Ca5Y3Se8 in R-3m by r2SCAN+rVV10 → energy of formation -2.21 eV per atom